Computed values

formula; system; method; remark; s-projected atomic spin population (PAW sphere) [electrons]; l = 1 projected spin population in the atom's PAW augmentation sphere [electrons]; on-site d spin population (PAW sphere) [electrons]
low-density amorphous InGaZnO4 (4.75 g/cm³); "In atom (neighbours O at 2.12, 2.13, 2.18 and 2.32 Å; nearest metal Ga at 2.97 Å; 1.69 Å from the defect) with the most spin in its sphere at an O vacancy with one H 3.1 Å away (charge 0; as H on metal; the missing O was bonded to 1 In, 1 Ga and 1 Zn; the metals nearest to the vacant site are In at 1.7 Å, Zn at 2.2 Å, Zn at 3.2 Å, In at 3.4 Å and Ga at 3.4 Å)"; HSE06 on r2SCAN geometries; "a learned potential made the glass; this form is never the stable one in HSE06"; 0.204; 0.096; 0.002
amorphous In-Ga-Zn-O (In:Ga:Zn = 1:4:1); "Ga atom (neighbours O at 1.83, 1.85, 1.89 and 1.94 Å; nearest metal Ga at 3.13 Å; 4.45 Å from the defect) at an O vacancy (charge +1; the missing O was bonded to 2 Ga and 1 Zn; nearest metals Ga at 1.7 Å, Ga at 2.5 Å, Zn at 2.6 Å, Ga at 2.9 Å and Ga at 3.5 Å)"; r2SCAN; "a learned potential made the glass; it may ionize in a larger cell; this form is never the stable one in HSE06"; 0.009; 0.006; 0.001